* 3C-SiC (space group F-43m), Ca on C's site, charge +3, 1 unpaired electron, Ca relaxed off the site: r²SCAN + T-matrix (remark: not checked against measurements; the defect's scattering is probably a little low; a charged defect's resonance can depend on the cell's size; leaves out scattering by the defect's spin or reorientation) lowest-lying phonon scattering resonance frequency, phase-shift derived, sharp or broad 3.5 THz